formula	space group	system	method	remark	result
Co5 Fe2 Ti1	I4/mmm	(100)-oriented surface, t<sub>film</sub> = 5.8 Å	r²SCAN	doubtful	net moment 1.67 μB/atom
Mn3Fe4	R3	Al substituting for Fe (site 2 of 2), 1 in 20	r²SCAN	doubtful: the cells may be in different spin or electronic states, so their differences needn't come from the stated change	density of states within about 0.4 eV of the Fermi level 0.778 states/eV per atom; spin polarisation near the Fermi level -22.94 %; net spin moment of the cell 56.62 μB; largest spin moment on one atom 3.755 μB
Ba1 Ga2 Ir1	P6<sub>3</sub>/mmc	-	SG4	doubtful: it includes the strain energy of another functional's geometry	energy of formation -0.47 eV/atom
Au2Ag3	-	(100) film, about 10 Å thick	SG4	doubtful	density of states within about 0.2 eV of the Fermi level 0.273 states/eV per atom
Br2 I4 Sn3	P-3m1	Sb on the Sn site (next to 3 Br and 3 I), site fraction 1/12	rVV10	doubtful: the moment doesn't fit the electron count, so bands are partly filled on this k-mesh	net spin moment of the cell 0.556 μB; largest spin moment on one atom 0.197 μB
YWO4	Cmmm	(010) surface, 13.8 Å film	r²SCAN	-	density of states within about 0.2 eV of the Fermi level 0.477 states/eV per atom
Cs2 Hg1 Sn1 Te4	I-42m	-	r²SCAN	-	mean electron mass 0.35 m_e
Br4 Cl2 Pd1 Rb2	I4/mmm	(101)-oriented surface, t<sub>film</sub> = 17.6 Å	sX-LDA	-	electron affinity 5.71 eV